Calculated properties

* (Ti, C)-codoped zb-Al₀.₆₇Sc₀.₃₃N (Ti on 2.08% of cation sites, C on 2.08% of anion sites), σ = 0, single SQS configuration, Al₃₁Sc₁₆TiCN₄₇: r2SCAN (remark: not checked against measurements) unit-cell edge length a 4.546 Å
* SiH₃SiHSiH₃* → SiH₃SiH* + SiH₃* on Si-terminated NbSi₂(101̄2): optB88-vdW//rev-vdW-DF2 (remark: not checked against measurements) ΔE of reaction with adsorbates at infinite separation -0.57 eV
* Ru(0001)-(2×2) with 0.25 ML of O in hcp sites, C atom (in C8H10O2Ru; bonded to O and Ru, and to 3 Ru of the surface; one of 2 alike) of the adsorbed product of the step Ru(dmbd)(CO)3 → Ru(dmbd)(CO)2* + CO* (dmbd = 2,3-dimethylbutadiene), surface coverage 0.99 nm⁻²: PBEsol ΔSCF on r2SCAN+rVV10 geometries (remark: not checked against measurements; the product may have lower forms) chemical shift ΔE_b of the C 1s photoelectron line, aligned to vacuum by adding the pre-adsorption work function and referred to C attached to O and Ru in gas-phase Ru(dmbd)(CO)₃ -2.15 eV
* cyclo[CH2CH2CHCHCH] adsorbed on Mo/Si-terminated tetragonal MoSi2(110): rev-vdW-DF2 Bader net charge Q_ads -1.33 e, work function shift on adsorption at 1 adsorbate per 1.25 nm² -0.39 eV, upper end of the adsorbate's harmonic vibrational spectrum 3016 cm^-1
* gas-phase reaction AlH(CH3)Br → AlHBr + CH3: RPBE//PBE0-D3(BJ) (remark: not checked against measurements) enthalpy change for the reaction at 298 K 304.6 kJ mol⁻¹
* gas-phase dissociative ionization e⁻ + BBr3(py) → BBr2(py)⁺ + Br + 2 e⁻, py: pyridine: r2SCAN-D4//ωB97X-D3(BJ) (remark: not checked against measurements) 0 K thermochemical threshold energy 9.05 eV
* gaseous SrH, name: strontium monohydride: binary-encounter-Bethe (BEB) theory on Hartree-Fock orbitals with an ωB97M-V threshold (remark: not checked against measurements) peak electron-impact TICS 7.83 Å², electron energy at the peak of the ionisation cross section 28 eV
* bare Ru(0001) versus amorphous HfO2 with 6.7 OH per nm², initial uptake of Hf(NO3)4 with no inhibitor, precursor at 10 Pa: transition-state theory on r2SCAN+rVV10 (no better than guessing on published processes) (remark: this method missed its lab check on sticking probabilities; first steps on ideal surfaces, not a film's selectivity; one patch of a glass that a learned potential made; this approach missed its lab check on selectivity; uptake on HfO2 may be too high; uptake on Ru(0001) may be too high) lg of the substrate-to-substrate uptake rate ratio, Ru(0001) divided by HfO₂, T = 150 °C 0.0, lg of the substrate-to-substrate uptake rate ratio, Ru(0001) divided by HfO₂, T = 250 °C 0.0, lg of the substrate-to-substrate uptake rate ratio, Ru(0001) divided by HfO₂, T = 350 °C 0.0
* second transition structure in the reaction where the H₂PO₄⁻ anion cleaves the Si–N bond of Si(NH₂)₃–N(SiH₃)₂ (a molecular model of silicon nitride) in water, 3 further explicit waters, etchant at 1 mol/L, associative path; at this point: H transfer: ωB97M-V/SMD//B3LYP-D4 WBI of the Si–N bond to the leaving group 0.46, partial charge on the central Si from IAO population analysis 1.70 e, IAO atomic charge on the departing N atom -1.21 e
* decomposition of adsorbed MoO(HCl)(NH₂)Cl to adsorbed MoO(NH₂)Cl and HCl over the Mo/N-terminated (001) surface of β-Mo₂N: r2SCAN+rVV10//rev-vdW-DF2 (remark: this method puts whole depositions too far uphill) ΔE of reaction with adsorbates at infinite separation -0.35 eV
* tetragonal (P42/nmc) phase of Hf₀.₅Zr₀.₅O₂ doped with Al on 6.25% of cation sites, with 1.56% of the O sites vacant for charge compensation, epitaxial constraint: polar phase (001), biaxial strain -1%, orientation of lowest energy for this phase, 1 SQS, Hf₁₅Zr₁₅Al₂O₆₃: r2SCAN+rVV10 effective CN of O 3.1, d_mean(O), bond length 2.101 Å
* gaseous SeO2Br2, name: dibromodioxoselenium: ωB97M-V//ωB97X-D3(BJ) anion energy change on optimisation from the neutral molecule's geometry -1.23 eV
* dissociative electron attachment to gas-phase SeHBr yielding SeH⁻ + Br: PBE0-D3(BJ)//ωB97X-D3(BJ) (remark: not checked against measurements) 0 K thermochemical threshold energy 0.07 eV
* RhAl (Pm-3m): r2SCAN (remark: not checked against measurements) Schottky defect formation energy per formula unit, non-interacting defects 1.69 eV, antisite pair formation energy (non-interacting defects) 5.61 eV, formation energy of an Rh Frenkel pair (isolated vacancy and interstitial) 8.28 eV, formation energy of an Al Frenkel pair (isolated vacancy and interstitial) 8.79 eV
* β-Si₃N₄(0001) surface with 6.0 NH₂/nm² and 6.0 NH/nm², reaction N-H* + SiMe3(NMe2) → N-SiMe2(NMe2)* + CH4 (first ligand exchange), 1.50 nm² slab cell: transition-state theory on ωB97M-V//r2SCAN+rVV10 with a CCSD(T) cluster correction (remark: r2SCAN+rVV10 missed its lab check on barriers) log10(k/s⁻¹) from the adsorbed state at 100 °C -22.1, log10(k/s⁻¹) from the adsorbed state at 200 °C -15.2, log10(k/s⁻¹) from the adsorbed state at 300 °C -10.7, log10(k/s⁻¹) from the adsorbed state at 400 °C -7.5
* cleavage of the W(CO)₂–NO bond in gas-phase W(CO)₂(NO): r2SCAN-D4//ωB97X-D3(BJ) (remark: not checked against measurements) bond strength (BDE, 0 K) 3.66 eV
* single-layer AlS with a GaSe-type structure stacked on polar single-layer α-In₂Se₃, 2×2 on √3×√3 cells, rotated by 30°, the polar layer strained to fit, as the polar layer's dipole switches from away from GaSe-type AlS to toward it: HSE06-D3(BJ) on r2SCAN+rVV10 geometries (remark: not checked against measurements) ΔE 0.57 meV/Å^2, shift of the electrostatic potential in the vacuum above relative to that in the vacuum below 2.672 V
* an isolated pair of neutral Te and Au atoms, lowest electronic state found, relative to the separate atoms: scalar-relativistic Hartree-Fock (remark: not checked against measurements) energy relative to the separated atoms at R = 0.9 Å 543.1 eV, energy relative to the separated atoms at R = 1 Å 347.4 eV, energy relative to the separated atoms at R = 1.1 Å 223.0 eV, energy relative to the separated atoms at R = 1.2 Å 143.9 eV, energy relative to the separated atoms at R = 1.3 Å 93.09 eV, energy relative to the separated atoms at R = 1.4 Å 59.89 eV
* SiH3Me adsorbed on bare Cu(111), adsorbed as the whole molecule, 1.14 per square nanometre: rev-vdW-DF2 (remark: the same calculation in r2SCAN+rVV10 missed its lab check) ΔE_ads (negative means binding) -0.37 eV
* gas-phase dissociative ionization e⁻ + HfCl3(OMe) → HfCl3⁺ + OCH3 + 2 e⁻: CCSD(T)//ωB97X-D3(BJ) (remark: not checked against measurements) 0 K thermochemical threshold energy 13.25 eV
* gaseous Co(CO)2, name: dicarbonylcobalt: ωB97M-V//ωB97X-D3(BJ) (remark: not checked against measurements; the double hybrid and the other functionals disagree; spin-contaminated) electron affinity at the fixed neutral geometry 0.54 eV
* amorphous In-Zn oxide (In:Zn = 2:1), Zn atom (bonded to 4 O; 3.68 Å from the defect) at an O vacancy holding one H (charge +1; as H on metal; the missing O was bonded to 3 In; nearest metals In at 1.8 Å, In at 2.1 Å, In at 3.5 Å, In at 3.6 Å and In at 3.6 Å): r2SCAN (remark: not checked against measurements; a learned potential made the glass; includes a lasting rearrangement of the glass; without the cell's charged background, about 0.2 eV higher per unit of positive charge; with the core hole its sign may differ) initial-state Zn 1s core-level shift (CLS) from the mean Zn binding energy in the defect-free film 0.29 eV, change in the atom's initial-state Zn 1s binding energy on introducing the defect 0.19 eV
* vitreous HfO₂, reaction Hf-O + HCl → Hf-Cl + H-O of one molecule with one Hf-O bond, scission of a representative 2.1 Å bond, with 7 O around the attacked hafnium and 3 Hf around the leaving oxygen, whose other bonds lie 110° and 118° from it: r2SCAN+rVV10 (remark: a learned potential made the glass) computed band gap at Γ of the host cell before the molecule is added 4.54 eV
* amorphous mixed oxide of indium, gallium and zinc in the atomic proportions 3:1:1, O atom (of those within 4 Å) whose 1s level changes most at an O vacancy (charge 0): r2SCAN (remark: such values missed their lab check; a learned potential made the glass; some sites may ionize in a larger cell; some sites include a lasting rearrangement of the glass) mean magnitude of the ¹⁷O quadrupolar coupling constant C_Q over 16 sites 3.05 MHz, smallest absolute ¹⁷O quadrupole coupling constant C_Q among 16 sites 1.00 MHz, ¹⁷O C_Q magnitude (max of 16 sites) 5.28 MHz, spread (1 s.d.) in the absolute value of the nuclear quadrupole coupling constant C_Q of ¹⁷O among 16 sites 1.41 MHz, size of the quadrupole coupling C_Q of ¹⁷O (mean over the 3 sites where it's bonded to 3 In) 4.84 MHz, mean absolute ¹⁷O NQCC (C_Q) for the 3 sites with a first coordination shell of 3 In and 1 Ga 2.40 MHz